{"compound": "α-cristobalite SiO2(101) with 4.9 single silanols per nm²", "system": "reacted ZrCp(NMe2)3 (turned into C11H24N3Zr (with H from the slab, on O)), coverage 0.61 per nm²", "method": "r2SCAN on r2SCAN+rVV10 geometries", "remark": "other products may be lower", "adsorbate-induced vacuum level shift relative to the adsorbate-free surface [eV]": -0.84}